When rhombohedral Sr₁₄Sn₃As₁₂ (R3) (gap: HSE06, wavelength: 589, thickness: 500) is calculated with r2SCAN with independent particles and HSE06's gap, the variation of the optical absorption onset with polarisation is 0.02 eV, the α at λ = 589 nm is 14.02 per μm, the maximum theoretical power conversion efficiency (PCE) of a solar absorber layer 500 nm thick is 29.8 % and the high-frequency dielectric constant ε_∞ in the independent-particle approximation is 9.37.
When the tetragonal Sc₃Ni₂(310) surface (P4/mbm) (spin polarisation off) is calculated with r2SCAN, the γ_surf is 1.41 J/m^2.
When the (211) surface of TiTaOs2 (Fm-3m) is calculated with r2SCAN+rVV10, the WF is 4.19 eV.
We ran HSE06, as a correction to r2SCAN on the orthorhombic HfTiO₄(111) surface (P2₁2₁2) (remark: about 0.6 eV more on a face of like energy) and found that its HSE06 electron affinity is 4.08 eV and its ionization energy I from DFT-HSE06 is 8.46 eV.
When monoclinic Sc₅AsSe₅ (C2/m) is calculated with r2SCAN, the particle elongation (Gibbs–Wulff construction) is 1.03, the ECS flatness is 1.161, the largest {hkl} Wulff area fraction is 37 %, the average surface energy γ_avg of the Wulff particle is 0.55 J/m^2, the formation energy ΔE_f for a 5 nm crystallite is -1.786 eV atom⁻¹ and the Wadell sphericity of the Wulff polyhedron is 0.81.
We ran G0W0 from r2SCAN on cubic Cd₄TeS₃ (P-43m) and found that its calculated fundamental band gap from G₀W₀ is 1.88 eV.
We ran r2SCAN+U, scaled to measurement on Mg4HgS5 (I-4) and found that its Mn²⁺ luminescence energy from r2SCAN+U is 2.24 eV.
When monoclinic Sc₅O₂ (C2/c) is calculated with LDA, the density ρ is 3.91 g/cc, the signed distance to the hull of all other phases (positive above) is 58 meV atom⁻¹ and the DOS at the Fermi level is 1.11 per eV per atom.
We ran r2SCAN+U, scaled to measurement on MgHfO3 (R3c) and found that its Mn²⁺ luminescence energy from r2SCAN+U is 1.77 eV.
When orthorhombic C₂N₂ (Pbca) is calculated with r2SCAN+rVV10 (remark: no self-trapped carrier was found), the STH binding energy is 0.00 eV.
We ran r2SCAN on the monoclinic Na₂CN₂(20-1) surface (C2/m) and found that its γ_surf is 0.37 J/m^2.
When the orthorhombic CdIn₂GeN₄(120) surface (Pmn2₁) is calculated with r2SCAN+rVV10, the γ_surf is 1.69 J/m^2.